{"formula": "Nd2B3C2", "sg": "Cmmm", "xc": "r2SCAN", "volume [Å³ per atom]": 13.4}
{"formula": "Ag2MgTe2", "sg": "P42/nmc", "xc": "r2SCAN+rVV10", "volume [Å³ per atom]": 28.0}
{"formula": "Sc4Co2Cd2In3", "sg": "P2/m", "xc": "r2SCAN", "volume [Å³ per atom]": 20.3}
{"formula": "TiBeSi", "sg": "Imma", "xc": "r2SCAN", "volume [Å³ per atom]": 12.0}
{"formula": "orthorhombic ZnSnN2", "sg": "Pna21", "xc": "r2SCAN", "volume [Å³ per atom]": 13.5}
{"formula": "PbCuGe2O6", "sg": "P21/c", "xc": "r2SCAN+U", "volume [Å³ per atom]": 12.7}
{"formula": "K2NaSbSeS3", "sg": "Cm", "xc": "r2SCAN+rVV10", "volume [Å³ per atom]": 26.9}
{"formula": "Nd6YGa", "sg": "P4/mmm", "xc": "r2SCAN", "volume [Å³ per atom]": 33.1}
{"formula": "Ga3Al7Se15", "sg": "Cc", "xc": "r2SCAN", "volume [Å³ per atom]": 25.3}
{"formula": "Li2VO3", "sg": "Cc", "xc": "r2SCAN+U", "volume [Å³ per atom]": 8.4}
{"formula": "CuRhSe4", "sg": "P21/c", "xc": "r2SCAN", "volume [Å³ per atom]": 18.8}
{"formula": "TaVPt4", "sg": "Pmmm", "xc": "r2SCAN", "volume [Å³ per atom]": 15.2}